First-principles data

an extra N atom in amorphous Ta50Si20N30, in one cell, at the highest saddle of the easiest endless path, with nearby atoms Si 1.70, Si 1.78, Ta 2.11, Ta 2.19 Å away, without zero-point energy / r2SCAN (remark: not checked against measurements; the glass itself settled at a site, which makes this unsure; exchange with the host's own atoms wasn't searched, and may be easier; for H in metallic glasses such barriers are mostly above the measured ones; a learned potential made the glass) / diffusion activation energy E$_{D}$: 2.58 eV